DFT results

formula & space group & case & theory & remark & lowest stable charge state [e] \\
\hline
alpha-quartz SiO$_{2}$ & - & C$_{Si}$-C$_{Si}$ & DFT-HSE06 & the host may rearrange around C_Si–C_Si(-2); some electrons of C_Si–C_Si(-2) may be the host's own; shallow levels aren't counted & -2 \\
polar orthorhombic HfO$_{2}$ & Pca2$_{1}$ & Sr$_{Hf}$-Vac$_{O}$ & DFT-HSE06 & shallow levels aren't counted & -4 \\
wurtzite GaN & - & C$_{Ga}$-Li$_{Ga}$ & DFT-HSE06 & shallow levels aren't counted & -1 \\
beta-Ga$_{2}$O$_{3}$ & - & C$_{O}$-H$_{i}$ & DFT-HSE06 & shallow levels aren't counted & -1 \\
monoclinic ZnGaInO$_{4}$ & P2/m & N$_{O}$-Sn$_{In}$, ordered alloy structure & DFT-HSE06 & shallow levels aren't counted & 0 \\
monoclinic ordered Hf$_{0.5}$Zr$_{0.5}$O$_{2}$ & Pc & Ta$_{Hf}$-Vac$_{Hf}$, ordered alloy structure & DFT-HSE06 & Ta_Hf–v_Hf(-5) may not be converged; shallow levels aren't counted & -5 \\
4H-SiC & P6$_{3}$mc & Be$_{Si}$-F$_{i}$ & DFT-HSE06 & Be_Si–F_i can rearrange into a lower defect; shallow levels aren't counted & -3 \\
monoclinic ZrO$_{2}$ & P2$_{1}$/c & Ti$_{Zr}$-O$_{i}$ & DFT-HSE06 & the host may rearrange around Ti_Zr–O_i(-3); shallow levels aren't counted & -3 \\
corundum (Al$_{2}$O$_{3}$) & - & La$_{Al}$-Y$_{Al}$ & DFT-HSE06 & some electrons of La_Al–Y_Al(-2) may be the host's own; shallow levels aren't counted & -2 \\